tetragonal indium tin antimonide InSnSb in I4mm; SCAN+rVV10; V/N 26.8 Å^3/atom
trigonal cadmium zinc oxide Cd2ZnO3 in P-3m1; PBEsol; V/N 11.9 Å^3/atom